Calculations on Tl3Cs2I4Br in C2/m, No. 12 with optB88-vdW (remark: doubtful: it includes the strain energy of another functional's geometry) yield a mixing energy relative to Cs2Tl3I5 and Cs2Tl3Br5 in the C2/m structure of -1.635 meV/atom.